DFT results

- yttrium-doped Hf<sub>0.5</sub>Zr<sub>0.5</sub>O<sub>2</sub> in the polar Pca2_1 phase, Y on 6.25% of cation sites with compensating V_O on 1.56% of O sites, (001) film, -2% biaxial strain, Hf<sub>15</sub>Zr<sub>15</sub>Y<sub>2</sub>O<sub>63</sub> SQS cell, homogeneous polarization switching via the tetragonal phase: DFT-PBEsol (remark: the same calculation in r2SCAN+rVV10 missed its lab check; real films switch at far lower fields) intrinsic coercive field from the path's steepest slope (forward) 9.8 MV/cm, intrinsic coercive field from the path's steepest slope (backward) 7.1 MV/cm
- wurtzite-type GaN with calcium substituted on 16.7% and zirconium on 16.7% of the cation sites, no applied stress, one quasirandom Ga<sub>32</sub>Ca<sub>8</sub>Zr<sub>8</sub>N<sub>48</sub> supercell, single-domain homogeneous reversal by way of the h-BN-type structure: r²SCAN+rVV10 (remark: this method missed its lab check; real films switch at far lower fields) intrinsic coercive field from the path's steepest slope (forward) 21.8 MV/cm, intrinsic coercive field from the path's steepest slope (backward) 22.2 MV/cm
- wurtzite AlN in which Hf replaces 8.33% of the cations and C replaces 8.33% of the anions, no applied stress, one quasirandom Al<sub>44</sub>Hf<sub>4</sub>C<sub>4</sub>N<sub>44</sub> supercell, single-domain homogeneous reversal by way of the h-BN-type structure: DFT (LDA) (remark: the same calculation in r2SCAN+rVV10 missed its lab check; real films switch at far lower fields) intrinsic coercive field from the path's steepest slope (forward) 22.9 MV/cm, intrinsic coercive field from the path's steepest slope (backward) 20.2 MV/cm
- wurtzite AlN with Zn on 8.33% of the cation sites and Si on 8.33% of the cation sites, stress-free, one quasi-random Al40Zn4Si4N48 cell, uniform polarization reversal through the layered hexagonal structure: DFT (LDA) (remark: the same calculation in r2SCAN+rVV10 missed its lab check; real films switch at far lower fields) intrinsic coercive field from the path's steepest slope (forward) 30.0 MV/cm, intrinsic coercive field from the path's steepest slope (backward) 30.7 MV/cm
- wurtzite-type ZnO with Mg substituting 25% of the cations in c-axis-oriented columns, Zn<sub>36</sub>Mg<sub>12</sub>O<sub>48</sub> cell relaxed to zero stress, spatially uniform P reversal passing through the layered hexagonal configuration: DFT-PBEsol (remark: the same calculation in r2SCAN+rVV10 missed its lab check; real films switch at far lower fields) intrinsic coercive field from the path's steepest slope (forward) 16.0 MV/cm, intrinsic coercive field from the path's steepest slope (backward) 16.0 MV/cm
- Nb-doped polar orthorhombic (Pca2_1) ZrO<sub>2</sub> with Nb on 12.5% of the cation sites and compensating vacancies on 3.12% of the cation sites, fully relaxed, one Zr<sub>27</sub>Nb<sub>4</sub>O<sub>64</sub> SQS, uniform shift-across (SA) switching path through Pbcm, O passing through the cation planes: r²SCAN+rVV10 (remark: this method missed its lab check; real films switch at far lower fields) intrinsic coercive field from the path's steepest slope (forward) 14.6 MV/cm, intrinsic coercive field from the path's steepest slope (backward) 17.2 MV/cm
- polar orthorhombic (Pca21) ZrO<sub>2</sub> with Gd on 3.12% of the cation sites and F on 1.56% of the anion sites, fully relaxed, one Zr<sub>31</sub>GdO<sub>63</sub>F SQS, uniform shift-across (SA) switching path through Pbcm, O passing through the cation planes: r²SCAN+rVV10 (remark: this method missed its lab check; real films switch at far lower fields) intrinsic coercive field from the path's steepest slope (forward) 13.5 MV/cm, intrinsic coercive field from the path's steepest slope (backward) 13.5 MV/cm
- wurtzite Al0.67Sc0.33N with La on 8.33% of the cation sites, (0001) film at +1% biaxial strain, one quasi-random Al28Sc16La4N48 cell, uniform polarization reversal through the layered hexagonal structure: DFT (LDA) (remark: the same calculation in r2SCAN+rVV10 missed its lab check; real films switch at far lower fields) intrinsic coercive field from the path's steepest slope (forward) 20.2 MV/cm, intrinsic coercive field from the path's steepest slope (backward) 21.1 MV/cm
- Gd-substituted wurtzite GaN (16.7% cation-site substitution), (0001)-oriented film at 0% epitaxial strain, biaxial, one Ga<sub>40</sub>Gd<sub>8</sub>N<sub>48</sub> special quasirandom structure, uniform switching through the hexagonal layered (h-BN-type) phase: DFT-PBEsol (remark: the same calculation in r2SCAN+rVV10 missed its lab check; real films switch at far lower fields) intrinsic coercive field from the path's steepest slope (forward) 35.7 MV/cm, intrinsic coercive field from the path's steepest slope (backward) 35.6 MV/cm
- scandium-doped ZrO<sub>2</sub> in the polar Pca2_1 phase, Sc on 6.25% of cation sites with compensating V_O on 1.56% of O sites, (001) film, +1% biaxial strain, Zr<sub>30</sub>Sc<sub>2</sub>O<sub>63</sub> SQS cell, homogeneous polarization switching via the tetragonal phase: DFT-PBEsol (remark: the same calculation in r2SCAN+rVV10 missed its lab check; real films switch at far lower fields) intrinsic coercive field from the path's steepest slope (forward) 8.6 MV/cm, intrinsic coercive field from the path's steepest slope (backward) 7.9 MV/cm
- orthorhombic Pca2_1 HfO<sub>2</sub> with Gd and Ti on 12.5% and 6.25% of the cation sites and compensating V_O on 3.12% of the O sites, stress-free boundary conditions, one quasirandom Hf<sub>26</sub>Gd<sub>4</sub>Ti<sub>2</sub>O<sub>62</sub> simulation cell, whole-cell polarization switching that swaps polar and spacer layers: DFT (r2SCAN) (remark: the same calculation in r2SCAN+rVV10 missed its lab check; the polar phase is strongly distorted; real films switch at far lower fields) intrinsic coercive field from the path's steepest slope (forward) 15.1 MV/cm, intrinsic coercive field from the path's steepest slope (backward) 3.7 MV/cm
- polar orthorhombic (Pca21) ZrO2 with Ti on 18.8% of the cation sites, stress-free, one quasi-random Zr26Ti6O64 cell, uniform polarization reversal through the tetragonal structure: DFT-PBEsol (remark: the same calculation in r2SCAN+rVV10 missed its lab check; real films switch at far lower fields) intrinsic coercive field from the path's steepest slope (forward) 8.5 MV/cm, intrinsic coercive field from the path's steepest slope (backward) 8.0 MV/cm
- wurtzite AlN with Y on 50% of the cation sites, stress-free, one quasi-random Al24Y24N48 cell, uniform polarization reversal through the layered hexagonal structure: DFT-PBEsol (remark: the same calculation in r2SCAN+rVV10 missed its lab check; real films switch at far lower fields) intrinsic coercive field from the path's steepest slope (forward) 12.1 MV/cm, intrinsic coercive field from the path's steepest slope (backward) 12.7 MV/cm
- polar orthorhombic (Pca21) ZrO2 with Gd on 3.12% of the cation sites, Sc on 3.12% of the cation sites and compensating vacancies on 1.56% of the O sites, stress-free, one quasi-random Zr30GdScO63 cell, uniform polarization reversal with the polar and spacer layers swapping roles: DFT-PBEsol (remark: the same calculation in r2SCAN+rVV10 missed its lab check; real films switch at far lower fields) intrinsic coercive field from the path's steepest slope (forward) 8.3 MV/cm, intrinsic coercive field from the path's steepest slope (backward) 5.8 MV/cm
- polar orthorhombic Hf<sub>0.5</sub>Zr<sub>0.5</sub>O<sub>2</sub> (space group 29) with a cation-site Ce fraction of 6.25%, (001) film, +2% biaxial strain, Hf<sub>15</sub>Zr<sub>15</sub>Ce<sub>2</sub>O<sub>64</sub> SQS cell, homogeneous polarization switching via the tetragonal phase: DFT-PBEsol (remark: the same calculation in r2SCAN+rVV10 missed its lab check; the tetragonal structure is no minimum here, so the path may pass by others; real films switch at far lower fields) intrinsic coercive field from the path's steepest slope (forward) 10.0 MV/cm, intrinsic coercive field from the path's steepest slope (backward) 10.7 MV/cm
- polar orthorhombic (Pca21) Hf0.5Zr0.5O2 with Gd on 6.25% of the cation sites and compensating vacancies on 1.56% of the O sites, (111) film at +2% biaxial strain, one quasi-random Hf15Zr15Gd2O63 cell, uniform polarization reversal through the tetragonal structure: DFT (r2SCAN) (remark: the same calculation in r2SCAN+rVV10 missed its lab check; the tetragonal structure is distorted; real films switch at far lower fields) intrinsic coercive field from the path's steepest slope (forward) 12.5 MV/cm, intrinsic coercive field from the path's steepest slope (backward) 5.8 MV/cm
- lutetium-doped HfO<sub>2</sub> in the polar Pca2_1 phase, Lu on 12.5% of cation sites with compensating V_O on 3.12% of O sites, 0 GPa, one Hf<sub>28</sub>Lu<sub>4</sub>O<sub>62</sub> quasirandom supercell, spatially uniform +P to −P switching, tetragonal pathway: DFT (LDA) (remark: the same calculation in r2SCAN+rVV10 missed its lab check; the tetragonal structure is distorted; real films switch at far lower fields) intrinsic coercive field from the path's steepest slope (forward) 11.5 MV/cm, intrinsic coercive field from the path's steepest slope (backward) 8.5 MV/cm
- calcium-doped Hf<sub>0.5</sub>Zr<sub>0.5</sub>O<sub>2</sub> in the polar Pca2_1 phase, Ca on 3.12% of cation sites with compensating V_O on 1.56% of O sites, (111) thin film, in-plane biaxial strain +1%, one Zr<sub>16</sub>Hf<sub>15</sub>CaO<sub>63</sub> quasirandom supercell, homogeneous ferroelectric switching along the Pbcm path in which O²⁻ penetrates the cation planes: DFT (LDA) (remark: the same calculation in r2SCAN+rVV10 missed its lab check; real films switch at far lower fields) intrinsic coercive field from the path's steepest slope (forward) 19.9 MV/cm, intrinsic coercive field from the path's steepest slope (backward) 17.6 MV/cm
- Sc-substituted wurtzite GaN (41.7% cation-site substitution), (0001)-oriented film at -2% epitaxial strain, biaxial, one Ga<sub>28</sub>Sc<sub>20</sub>N<sub>48</sub> special quasirandom structure, uniform switching through the hexagonal layered (h-BN-type) phase: DFT (r2SCAN) (remark: the same calculation in r2SCAN+rVV10 missed its lab check; real films switch at far lower fields) intrinsic coercive field from the path's steepest slope (forward) 29.5 MV/cm, intrinsic coercive field from the path's steepest slope (backward) 29.0 MV/cm
- orthorhombic Pca2_1 HfO<sub>2</sub> with Y and Gd on 3.12% and 3.12% of the cation sites and compensating V_O on 1.56% of the O sites, 0 GPa, one Hf<sub>30</sub>YGdO<sub>63</sub> quasirandom supercell, spatially uniform +P to −P switching, tetragonal pathway: DFT (LDA) (remark: the same calculation in r2SCAN+rVV10 missed its lab check; the tetragonal structure is distorted; real films switch at far lower fields) intrinsic coercive field from the path's steepest slope (forward) 15.4 MV/cm, intrinsic coercive field from the path's steepest slope (backward) 11.9 MV/cm
- Al/Nb co-substituted Pca2₁ Hf<sub>0.5</sub>Zr<sub>0.5</sub>O<sub>2</sub> (Al on 12.5% of cation sites, Nb on 12.5% of cation sites), stress-free boundary conditions, one quasirandom Hf<sub>12</sub>Zr<sub>12</sub>Al<sub>4</sub>Nb<sub>4</sub>O<sub>64</sub> simulation cell, whole-cell polarization switching that swaps polar and spacer layers: DFT-PBEsol (remark: the same calculation in r2SCAN+rVV10 missed its lab check; real films switch at far lower fields) intrinsic coercive field from the path's steepest slope (forward) 5.9 MV/cm, intrinsic coercive field from the path's steepest slope (backward) 5.8 MV/cm
- orthorhombic Pca2_1 HfO<sub>2</sub> with Al and Si on 6.25% and 3.12% of the cation sites and compensating V_O on 1.56% of the O sites, 0 GPa, one Hf<sub>29</sub>Al<sub>2</sub>SiO<sub>63</sub> quasirandom supercell, spatially uniform +P to −P switching, tetragonal pathway: DFT (LDA) (remark: the same calculation in r2SCAN+rVV10 missed its lab check; the tetragonal structure is distorted; real films switch at far lower fields) intrinsic coercive field from the path's steepest slope (forward) 15.0 MV/cm, intrinsic coercive field from the path's steepest slope (backward) 8.1 MV/cm
- polar o-phase of Hf<sub>0.5</sub>Zr<sub>0.5</sub>O<sub>2</sub> (Pca2₁), -2% biaxially strained (111) film, disorder represented by a single Hf<sub>16</sub>Zr<sub>16</sub>O<sub>64</sub> SQS, concerted polarization flip, polar and spacer layers exchanging roles: DFT (LDA) (remark: the same calculation in r2SCAN+rVV10 missed its lab check; real films switch at far lower fields) intrinsic coercive field from the path's steepest slope (forward) 12.1 MV/cm, intrinsic coercive field from the path's steepest slope (backward) 11.7 MV/cm
- cobalt-doped HfO<sub>2</sub> in the polar Pca2_1 phase, Co on 3.12% of cation sites with compensating V_O on 1.56% of O sites, 0 GPa, one Hf<sub>31</sub>CoO<sub>63</sub> quasirandom supercell, spatially uniform +P to −P switching, tetragonal pathway: DFT-PBEsol (remark: the same calculation in r2SCAN+rVV10 missed its lab check; real films switch at far lower fields) intrinsic coercive field from the path's steepest slope (forward) 15.3 MV/cm, intrinsic coercive field from the path's steepest slope (backward) 13.5 MV/cm